Computed values

Formula	System	Method	q$_{B}$(reacting Ir, TS) from Bader charge analysis [e]	q$_{B}$(reacting C, TS) from Bader charge analysis [e]	q$_{B}$(reacting H, TS) from Bader charge analysis [e]
bare Ir(111) surface	reaction Hf(NMe2)4 → C8H23HfN4* + H* (by C-H scission; Hf(NMe2)4 = tetrakis(dimethylamido)hafnium) at a full inhibitor layer of (dimethylamino)trimethylsilane (bound by SiMe3(NMe2) → SiC5H14N* + ½ H2; 1.9 per nm²), simulation cell cross-section 1.59 nm²	r²SCAN+rVV10	0.00	0.36	0.02